Computed values

[r2SCAN meta-GGA] La₂Mn₂CGe₂ (space group C2/m, no. 12): E_f = -0.46 eV per atom
[TM] MnFePdNi (space group P3m1, no. 156) (remark: doubtful: it includes the strain energy of another functional's geometry): E_f = 0.11 eV per atom
[r2SCAN+SOC] Nb₄WGe₃ (space group I4/mcm, no. 140) (remark: doubtful: it includes the strain energy of another functional's geometry): E_f = -0.45 eV per atom
[HSE06 hybrid DFT] TaVFe (space group P4/nbm, no. 125): E_f = 0.44 eV per atom